{"formula": "PbFe3O(PO4)3", "sg": "P21/m", "xc": "r2SCAN+U", "energy of formation [eV per atom]": -2.16}
{"formula": "Hf3ZrC2Sb2", "sg": "P3m1", "xc": "DFT-r2SCAN", "energy of formation [eV per atom]": -0.85}
{"formula": "Ta2NbB6", "sg": "P6/mmm", "xc": "DFT-r2SCAN", "energy of formation [eV per atom]": -0.71}
{"formula": "Ta4FeGe", "sg": "P4/mcc", "xc": "DFT-r2SCAN", "energy of formation [eV per atom]": -0.20}
{"formula": "VFe4", "sg": "I4/m", "xc": "DFT-r2SCAN", "energy of formation [eV per atom]": -0.09}
{"formula": "Ce2Ni7-type Th2Co7", "xc": "DFT-r2SCAN", "energy of formation [eV per atom]": -0.04}
{"formula": "Ca2LaNi3Pt6", "sg": "R-3m", "xc": "DFT-r2SCAN", "energy of formation [eV per atom]": -0.79}
{"formula": "SrCo3P2", "sg": "C2/m", "xc": "DFT-r2SCAN", "energy of formation [eV per atom]": -0.58}